Computed values

PBEsol gives monoclinic PtCo3Pd4Fe (space group Cm) a N(E) within ~0.4 eV of E_F of 1.031 states/eV per atom, a spin polarization ratio near the Fermi energy of -64.18 %, a largest on-site spin moment of 3.075 Bohr magnetons and a ΔE_mix vs. C2/m FePd4Pt4 and C2/m FePd4Co4 of -4.375 meV per atom.
PBEsol predicts that Cd substituting for Al in Al2O3 (space group Pbcn) (1 in 16) has a cell parameter a of 7.115 Å, a b lattice parameter of 4.854 Å, a unit-cell parameter c of 4.993 Å, a ⟨d⟩ from the doped site to its 6 NNs of 2.171 Å and a volumetric strain based on volume per atom of 2.977 %.
SG4 predicts that a (10-10)-oriented surface of hexagonal SnNiPd (space group P-62m) (18.4-Å-thick slab) has a N(E) within ~0.2 eV of E_F of 0.419 states/eV per atom.
HISS predicts that a (001)-oriented surface of tetragonal AuTa8 (space group I4/mmm) (3.4-Å-thick slab) has a N(E) within ~0.2 eV of E_F of 0.794 states/eV per atom.
HSE06+D3(BJ) predicts that vanadium incorporated on the Ti sublattice in triclinic TiGeSe6 (space group P-1) (substitution level 1/4) has an energy of substitution of 1.15 eV.
HSEsol predicts that hexagonal ordered In0.5Ga0.5S (space group P6_3mc) has a computed maximum bandgap in the neighbourhood of the Fermi energy of 1.891 eV and a computed E_LUMO − E_HOMO of 1.891 eV.
LDA gives a (010)-oriented surface of orthorhombic Al2Mn (space group Fddd) (5.9-Å-thick slab) a N(E) within ~0.2 eV of E_F of 0.746 states/eV per atom, a spin polarization ratio near the Fermi energy of -56.87 % and a largest on-site spin moment of 2.310 Bohr magnetons.
HLE17 gives neutral Rh on the Cr site in cubic RhFe4Cr (space group F-43m) (simulation box of 24 atoms) a N(E) within ~0.4 eV of E_F of 0.717 states/eV per atom, a spin polarization ratio near the Fermi energy of -35.14 %, a net magnetic moment of the simulation cell (spin only) of 60.11 Bohr magnetons and a largest on-site spin moment of 3.766 Bohr magnetons.
PBEsol gives a (110)-oriented surface of monoclinic Nb2Hf2CN3 (space group P2/m) (5.3-Å-thick slab) a surface energy of 2.24 J/m2.
HSE06 gives a neutral vacant Ge site (site 4 of 11) in orthorhombic ordered Sn0.0625Ge0.9375 (space group Amm2) (32-site supercell, μ_Sn at the Sn-rich limit) (remark: doubtful: it includes the strain energy of another functional's geometry) an E_form of 3.02 eV.
PET-MAD-S 1.6 (machine-learned potential) gives tetragonal Ir5VNb4 (space group P4/mmm) an elastic tensor component C44 of 99.99 GPa, a Voigt-Reuss-Hill Poisson ratio ν_VRH of 0.336, a longitudinal acoustic velocity (polycrystalline average) of 4.905 km/s, an aggregate shear-wave velocity V_S of 2.439 km/s and a Debye temperature from elastic constants of 326.8 K.
r²SCAN gives a neutral vacant Ga site in orthorhombic GaZn3Sr4 (space group Pmm2) (vs. pure elements, 32 atoms/cell) an E_form of 1.40 eV.
PET-OMat-S (machine-learned potential) predicts that monoclinic SnPbSSe (space group Cm) has an enthalpy of formation of -0.49 eV/atom.
HSE06+D3(BJ) gives O incorporated on the S sublattice (site 2 of 6) in monoclinic ScAs3S6 (space group P2_1/m) (substitution level 1/24) a computed maximum bandgap in the neighbourhood of the Fermi energy of 1.337 eV and a computed E_LUMO − E_HOMO of 1.337 eV.
HISS predicts that Lu incorporated on the Y sublattice (next to 3 Bi, 2 Ga and 10 Y) in hexagonal Bi3Ga3Y10 (space group P-62m) (substitution level 1/20) has a N(E) within ~0.4 eV of E_F of 0.442 states/eV per atom.
MVS gives a neutral He interstitial in LaSnBi2 (space group P4/mmm) (32-atom cell) a N(E) within ~0.4 eV of E_F of 0.552 states/eV per atom.